Pb₄IF₇ (space group Cmcm) / r2SCAN + spin-orbit coupling / valence-band spin splitting: 0.00 meV / valence-band spin-splitting coefficient α: 0.00 eV Å / CB spin splitting: 0.00 meV / spin-splitting parameter α of the conduction band: 0.00 eV Å
intermetallic CoPd₂Pt₆ (space group P6̄m2) / r2SCAN meta-GGA / bare plasma frequency ωpl: 6.38 eV / vF,rms: 4.66 ×10⁵ m/s / ρλ: 6.71 ×10⁻¹⁶ Ω m² / minimum plasma frequency: 2.82 eV / maximum Drude plasma frequency: 7.55 eV / ρλ along the most favorable axis: 4.87 ×10⁻¹⁶ Ω m²
TlPuSe₂ (thallium plutonium selenide) (space group P6₃/mmc) / r2SCAN+rVV10 / unsigned on-site spin magnetic moment (Pu, w/ SOC): 4.64 Bohr magnetons
Cs₂C₃HO₃N₃·2H₂O (space group Imm2) / HSE06 hybrid DFT / computed band gap: 6.0 eV
CeZnAsO (space group P4/nmm) / r2SCAN meta-GGA / atomic volume: 19 Å³ per atom
Ca₃AsBr₃ (space group Pm3̄m) / r2SCAN+rVV10 / ηQ(Br): 0.00 / magnitude of the Br quadrupole coupling constant: 80.1 MHz / highest zero-field quadrupole resonance frequency of the Br nuclei: 40.1 MHz
Na₂Ba₃Cr₄F₂₀ (sodium barium chromium fluoride) (space group P2₁/c) / r2SCAN+U / principal component of the electric field gradient at the sodium site: 1.27 ×10²¹ V/m² / ηQ(Na): 0.60 / magnitude of the Na quadrupole coupling constant: 3.19 MHz / highest zero-field quadrupole resonance frequency of the Na nuclei: 1.69 MHz
intermetallic PtInGa (space group Pnma) / r2SCAN meta-GGA / L* (CIELAB colour): 85 / color coordinate a*: 3 / CIELAB b*: 27 / metric chroma C*ab: 28